- vaterite-type lutetium borate (C2/c): PBEsol, at the excited state's structure energy gap from the Ce³⁺ 5d level up to the bottom of the conduction band 1.31 eV